Calculated properties

formula & method & change of vacuum level on adding the sheet [eV] \\
\hline
monolayer MoS₂ contacted by Zn(101̄0) & r2SCAN+rVV10 & 0.318 \\
monolayer WSi2N4 on Zn(10-10) & r2SCAN+rVV10 & -0.326 \\
monolayer PtTe2 on Zn(10-10) & r2SCAN+rVV10 & 0.162 \\
monolayer MoSe₂ contacted by Cd(101̄0) & r2SCAN+rVV10 & 0.205 \\